Computed values

| Compound | Symmetry | Functional | Result |
|---|---|---|---|
| rhombohedral YGaH₆ | #166 | PET-OMAD-S (machine-learned potential) | volume 8.0 Å³ per atom |
| cubic V₇Ru | #229 | r2SCAN | density 7.210 g/cm³; mean distance to the nearest neighbour 2.577 Å; lattice constant a 5.952 Å; mean distance from the Ru site to its 8 nearest neighbours 2.577 Å |